{"compound": "CuAu", "space_group": "P4/mmm", "system": "cleavage on the (001) plane, L10 structure, cut between atomic planes 1.79 Å apart, with Cu outermost on one side and Au on the other", "method": "r²SCAN", "bonds cut per unit area of the cleavage plane [per nm²]": 49.4, "longitudinal modulus along the plane normal [GPa]": 162}
{"compound": "gaseous SnMe2Br2", "system": "name: dibromodimethyltin", "method": "G0W0@ωB97X-D3(BJ)//ωB97X-D3(BJ)", "remark": "not checked against measurements", "binding energy of occupied level 2 counted down from the HOMO, degenerate levels counted once [eV]": 10.4, "binding energy of occupied level 3 counted down from the HOMO, degenerate levels counted once [eV]": 10.7, "binding energy of occupied level 4 counted down from the HOMO, degenerate levels counted once [eV]": 11.8, "binding energy of occupied level 5 counted down from the HOMO, degenerate levels counted once [eV]": 11.9, "binding energy of occupied level 6 counted down from the HOMO, degenerate levels counted once [eV]": 14.9, "binding energy of occupied level 7 counted down from the HOMO, degenerate levels counted once [eV]": 16.0}
{"compound": "α-cristobalite SiO₂(101) slab with single (Q3) silanols at a coverage of 4.9 nm⁻²", "system": "Cl atom (bonded to W; accepting an H bond from O; one of 2 alike) of intact adsorbed WCl5, at a coverage of 0.61/nm²", "method": "r²SCAN ΔSCF on r²SCAN+rVV10 geometries", "remark": "its lab check passed, but had no case like this", "binding energy E_b of the chlorine 2p3/2 level with respect to the vacuum level of the surface without adsorbates (calibrated to one measured line) [eV]": 204.39}
{"compound": "rutile O₂Ti", "system": "Au(Ti), net spin moment: 0 μB for charge +1, 1 μB for charge 0", "method": "HSE", "remark": "one charge is never the lowest (negative U); depends on the cell's size; a lower state was found", "configuration coordinate displacement ΔQ for the +1/0 transition [amu^½ Å]": 1.95, "largest atomic displacement between the +1 and 0 charge states [Å]": 0.15}
{"compound": "amorphous In-Zn oxide (In:Zn = 2:1)", "system": "In atom (bonded to 6 O; 2.64 Å from the defect) at interstitial H (charge +1; as a hydroxyl; nearest metals In at 2.6 Å, In at 2.6 Å, In at 2.7 Å, Zn at 2.8 Å and Zn at 2.9 Å)", "method": "LAK on r²SCAN geometries", "remark": "such values missed their lab check, which had only other elements; a learned potential made the glass; the sign means little, as η is near 1", "QCC C_Q for In-115 [MHz]": -112}
{"compound": "zincblende AsGa", "space_group": "F4̄3m", "system": "Si(Ga)-N(As) associate, charge 0, spin 1/2, about Cs symmetry, nucleus: Ga with 4 As at 2.45 to 2.48 Å, 7.59 Å from the atom with the most spin, mean of 2 alike", "method": "DD-PBE0 on HSE06 geometries", "remark": "this charge is never the stable one; probably depends on the cell's size; rough, as it's sensitive to the k-mesh; the isotropic part lacks core polarization", "gallium-69 contact hyperfine constant [MHz]": 148, "axial hyperfine coupling constant b of ⁶⁹Ga (with A∥ = a + 2b) [MHz]": 2.55}
{"compound": "gallium zinc oxide (amorphous, 2 Ga per 1 Zn)", "system": "Zn atom (bonded to 6 O; 3.59 Å from the defect) at interstitial H (charge -1; as a hydroxyl; nearest metals Ga at 2.4 Å, Ga at 2.6 Å, Ga at 2.8 Å, Ga at 2.9 Å and Ga at 3.1 Å)", "method": "r²SCAN", "remark": "not checked against measurements; a learned potential made the glass; metals trap two of the electrons; without the cell's charged background, about 0.2 eV higher per unit of positive charge; with the core hole its sign may differ", "Zn 1s binding energy shift without final-state effects, relative to the Zn average in the defect-free film [eV]": -0.21, "defect-induced initial-state shift in the Zn 1s binding energy of the same atom [eV]": 0.14}
{"compound": "reaction Ir(EtCp)(cod)* → Ir(cyclo[CCH2CH2CHCHCH2CH2CH])(EtCp)* + H* on Ir(211) precovered with 7.7 O per nm²", "system": "1.82 nm² cell, cod: 1,5-cyclooctadiene", "method": "harmonic transition-state theory on rev-vdW-DF2", "remark": "this method missed its lab check on clean surfaces' barriers; the barrier may be too high, as the path starts above the reactants' lowest state; may be too fast, as any rise to the separated fragments isn't counted", "log10 of the forward rate constant in s⁻¹ at 200 °C": -6.9, "log10 of the forward rate constant in s⁻¹ at 300 °C": -3.4, "log10 of the forward rate constant in s⁻¹ at 400 °C": -0.8}
{"compound": "tetragonal ordered In₀.₅Al₀.₅P", "space_group": "P4̄m2", "system": "Ir(In)", "method": "DD-RSH-CAM", "remark": "spin-orbit coupling matters here, and is left out; less sure for a partly filled d or f shell; a charge may not be stable", "(2+/+) double donor level above the valence band [eV]": 0.24, "(2+/+) double donor level below the conduction band [eV]": 2.13}
{"compound": "gallium zinc oxide (amorphous, 5 Ga per 1 Zn)", "system": "O atom (bonded to 3 Ga at 1.89 to 1.94 Å) (the higher in coupling of 2 such), defect-free, melt-quenched sample 6", "method": "HSE06 on r²SCAN geometries", "remark": "such values missed their lab check; a learned potential made the glass", "¹⁷O quadrupole coupling C_Q (eQV_zz/h) [MHz]": 7.02}
{"compound": "Al_Zr point defect close to the interface of amorphous ZrO₂ on amorphous Al₂O₃", "system": "4.7 Å from interface 1 in a-ZrO₂, coordinated by 6 O", "method": "HSE", "remark": "one site in one model; involves a charge at which the stack's own anions bond to each other; not converged with the cell's size; this method missed its lab check", "U_eff = E(q+1) + E(q−1) − 2E(q) at q = 0 [eV]": -0.61}
{"compound": "the reaction WOCl4* → WOCl3* + Cl* on Si-terminated tetragonal WSi2(112) precovered with 5.6 I per nm²", "system": "1.24 nm² cell", "method": "RPBE//rev-vdW-DF2", "remark": "the layer has a lower arrangement that the search missed; the barrier may be too high, as the path starts above the reactants' lowest state; the saddle has no imaginary mode on a rigid slab; the surface itself rearranges; the layer rearranges into a higher form than its reference, and a lower one may exist; may include a further rebuilding of the surface; it binds differently on the clean surface; the clean surface's value is doubtful", "change in transition-state energy from the clean surface, with both energies relative to the gas [eV]": 2.69}
{"compound": "Ta(CH₃)₃Cl₂ adsorbed on the Si-terminated TaSi₂(101̄2) surface pre-covered by 7.9 Cl nm⁻²", "system": "simulation cell of 1.53 nm² in the surface plane", "method": "RPBE//rev-vdW-DF2", "remark": "the same calculation in rev-vdW-DF2 missed its lab check on clean surfaces; the surface itself rearranges; the layer rearranges into a lower form than its reference; may include a further rebuilding of the surface; it binds differently on the clean surface", "change in adsorption energy relative to the clean surface (positive = weaker binding) [eV]": -0.61}
{"compound": "monoclinic Ga₂O₃", "system": "V(O)-Ca(Ga) associate, CN(Ga site) = 4 O at 1.84 Å on average, CN(O site) = 3 Ga at 1.91 Å on average, total moment 1 μ_B in the +2 charge state and 0 μ_B in the +1 charge state, using the metastable structure of the +1 charge state", "method": "HSE06 + one-dimensional multiphonon theory", "remark": "other routes probably dominate; such values missed their lab check badly, and real capture can be far faster", "direct multiphonon electron capture cross-section at 300 K, charge state +2 [cm²]": 2.4e-24, "direct multiphonon electron capture cross-section at 450 K, charge state +2 [cm²]": 1.1e-22, "electron trapping coefficient at 300 K via direct multiphonon emission, trap charge state +2 prior to capture [cm³/s]": 5.4e-17, "activation energy of the electron capture cross-section near 300 K, charge state +2 [eV]": 0.22}
{"compound": "clean Ge(100)-p(2×2) with buckled dimers", "system": "O atom (in C5O5W; bonded to C; 1.7 Å above the adsorbate-free surface's top heavy atom; one of 4 alike) of reacted W(CO)6 (split into C5O5W (on Ge) and CO (on Ge)), at a coverage of 0.78/nm²", "method": "r²SCAN on r²SCAN+rVV10 geometries", "remark": "other products may be lower", "O Bader charge (ground state) [e]": -1.18, "Bader charge on O in the core-hole state, including the charge of the hole [e]": -0.73, "number of electrons gained by the adsorbate on core-hole formation from Bader analysis, which overestimates the charge transfer": 0.30, "range of initial-state O 1s core-level shifts among like atoms (max − min) [eV]": 0.11}
{"compound": "pristine AlN (101̄0) facet", "system": "Si atom (bonded to N and 3 C; one of 2 alike) of intact adsorbed SiMe3(NHSiMe3), at a coverage of 0.59/nm²", "method": "PBEsol ΔSCF on r²SCAN+rVV10 geometries", "remark": "not checked against measurements; at best metastable, as a reacted form is lower", "Si 2p3/2 BE shift relative to Si bonded to N and 3 C in gaseous SiMe3(NHSiMe3) [eV]": 0.67}